Simulation summary

Calculations on initially bare Au(111), after adsorbing 6.9 Cl per nm² (0.87 nm² cell) with r2SCAN+rVV10 (remark: a rebuilt layer, which a real surface needn't reach; from a provisional projection) yield a mean Cl-Au ICOHP (added Cl bonded to 2 Au) of -1.71 eV and a mean Cl-Au bond order ICOBI (added Cl bonded to 2 Au) of 0.28.